DFT results

* RuO4 adsorbed on W(110), with half a layer of O in threefold hollows (2×1), coverage 0.88 per nm², intact: rev-vdW-DF2 (remark: not checked against measurements; at best metastable, as a reacted form is lower in r2SCAN+rVV10) adsorption energy, negative when adsorption is favourable -3.44 eV
* gas-phase dissociative electron attachment e⁻ + Si(NMe2)2(OiPr) → Si(NMe2)2 + OiPr⁻: r2SCAN-D4//ωB97X-D3(BJ) (remark: not checked against measurements) thermochemical threshold at 0 K 1.37 eV
* α-cristobalite SiO$_2$(101) slab with single (Q3) silanols at a coverage of 4.9 nm⁻², C atom (in C8H21HfN2; bonded to 2 H, N and C; C-N 1.45 Å, C-C 1.53 Å) of the adsorbed product of the step O-Hf(NEt2)3* → O-HfH(NEt2)2* + EtN=CHMe (earlier: Hf(NEt2)4 binds at O-H and loses NEt2 as HNEt2), adsorption density 0.61 nm⁻²: PBEsol ΔSCF on r2SCAN+rVV10 geometries (remark: its lab check passed, but had no case like this; the product may have lower forms) C 1s BE (vs. E$_{vac}$ of the adsorbate-free surface, one-point calibration to experiment) 291.21 eV
* decomposition of *CCHCHCCHC to *CHCCHCHC and *C on I-modified Rh(111) (I adatom coverage 3.0 nm⁻²), periodic surface cell of 1.01 square nanometres: rev-vdW-DF2 C···C distance in the TS, breaking bond 2.17 angstrom, transition-state imaginary-mode wavenumber with immobile slab atoms, sign dropped 250 cm-1, Bader charge on the adsorbate in the transition state (net) -0.77 e, ΔZPE‡ (forward) -0.06 eV
* a-InGaZnO$_4$ (low density, 4.75 g/cc), O atom (neighbours Zn at 1.97 Å (which has 3 O), Zn at 2.06 Å (4 O), In at 2.13 Å (5 O), In at 2.28 Å (5 O); 5.88 Å from the defect) at an O vacancy (charge +1; the missing O was bonded to 2 In, 1 Ga and 1 Zn; nearest metals Ga at 1.9 Å, Zn at 2.4 Å, In at 2.7 Å, In at 2.8 Å and Zn at 3.4 Å): LAK on r2SCAN geometries (remark: a learned potential made the glass; this form is never the stable one in HSE06) N$_s$↑ − N$_s$↓ in the atom's PAW sphere 0.006 electrons, α minus β p-electron population in the atom's PAW sphere 0.077 electrons
* amorphous Al2O3 with 7.2 OH per nm², reaction Ru(chd)(CO)3 → Ru(chd)(CO)2* + CO (Ru(chd)(CO)3 = tricarbonyl(1,3-cyclohexadiene)ruthenium), 1.11 nm² cell, gas at 10 Pa: transition-state theory on r2SCAN+rVV10 (remark: this method missed its lab check on sticking probabilities; one patch of a glass that a learned potential made; other bonds change too; the slab has a lower form) E$_a$(from adsorbed state, 250 °C) in the Arrhenius rate law 1.48 eV, log10(A / s⁻¹) for the reaction from the adsorbed state at 250 °C 13.4, decadic logarithm of the rate coefficient in s⁻¹ for reaction out of the adsorbed state at 250 °C -0.9, log10(k_−1/s⁻¹) for the reverse step at 250 °C 7.0, base-10 logarithm of the reactive sticking coefficient, 250 °C -11.2
* adsorbed SiHOCH(CH$_3$)$_2$ on Si-terminated C54-TiSi$_2$(111): rev-vdW-DF2 total net Bader charge summed over the adsorbate atoms -0.04 e, adsorbate-induced work function change, one adsorbate per 1.36 nm² -0.19 eV, wavenumber of the stiffest harmonic adsorbate mode 3022 cm-1
* initially bare MgO(100), after adsorbing 2.8 HCl per nm², 1.41 nm² cell: HSE06//r2SCAN+rVV10 (remark: a rebuilt layer, which a real surface needn't reach) valence band maximum of the slab's upper half relative to vacuum -7.85 eV, LUMO level of the upper half of the slab relative to vacuum -2.06 eV
* amorphous In-Ga-Zn oxide (In:Ga:Zn = 10:1:1), O atom (bonded to 4 In; 3.25 Å from the defect) at interstitial H (charge -1; as a hydroxyl; nearest metals In at 2.6 Å, In at 2.6 Å, In at 2.8 Å, In at 2.9 Å and In at 3.0 Å): r²SCAN (remark: not checked against measurements; a learned potential made the glass; it may ionize in a larger cell; metals trap two of the electrons, and in HSE06 such forms are almost never as stable as charge +1; includes a lasting rearrangement of the glass; without the cell's charged background, about 0.2 eV higher per unit of positive charge; with the core hole its sign may differ) initial-state O 1s core-level shift (CLS) from the mean O binding energy in the defect-free film -0.17 eV, initial-state O 1s core-level binding energy shift relative to the same atom in the defect-free structure -0.12 eV
* α-germanium(II) selenide, N$_\text{Se}$: G₀W₀@r2SCAN + r2SCAN+rVV10 relaxation energies (remark: not converged with the cell's size; not checked against measurements) acceptor level (0/−) above E$_v$ 0.17 eV
* CF$_2$ on the bare NiAl(110) surface, molecular adsorption, coverage 1.08 nm⁻²: rev-vdW-DF2 (remark: at best metastable, as a reacted form is lower in r2SCAN+rVV10) min. d(C–Ni), adsorbate C to surface Ni 1.80 angstrom
* tungsten monocarbide in #187, suspended 1.54 nm diameter [2-1-10]-oriented nanowire, periodic W$_{26}$C$_{26}$ cell of 52 atoms, current parallel to the wire, at 300 K: PBEsol on rescaled r2SCAN geometries (remark: not checked against measurements; functionals differ widely on its moments; its moments gain little, and may vanish with more k-points; the k-mesh may miscount a channel) ballistic conductance 11.6 G₀, ballistic Landauer conductance per cross-sectional area G/A 0.488 ×10¹⁵ S/m², bulk-normalized ballistic conductance per area 1.61, σ/σ$_{bulk}$ in the constant relaxation time approximation with τ = τ$_{bulk}$ 1.27